{"formula": "SrZn5", "sg": "Pnma", "case": "(001) surface, ending in Zn over Zn and SrZn2", "xc": "r²SCAN", "work function φ [eV]": 3.4}
{"formula": "tetragonal Pd₅SnP (palladium tin phosphide)", "sg": "P4/mmm", "case": "(001) slab, terminated by 2 Pd, with P beneath", "xc": "r²SCAN", "work function φ [eV]": 4.9}
{"formula": "monoclinic La₄Mg₇Ge₆ (lanthanum magnesium germanide)", "sg": "C2/m", "case": "(100) slab, La-terminated, with Mg beneath", "xc": "r²SCAN", "work function φ [eV]": 2.5}
{"formula": "hexagonal PrAuIn intermetallic", "sg": "P-62m", "case": "(0001) slab, Pr₃Au-terminated, with Au₂In₃ beneath", "xc": "r²SCAN", "work function φ [eV]": 2.9}